{"formula": "Na₂TlPO₄(100)", "sg": "I4̄2m", "case": "5.6 Å film", "xc": "DFT (PBEsol)", "valence band maximum below the vacuum level [eV]": 5.44}
{"formula": "TlAsTe2", "sg": "R3m", "case": "(11-20) surface, 4.2 Å film", "xc": "DFT (r2SCAN)", "valence band maximum below the vacuum level [eV]": 5.10}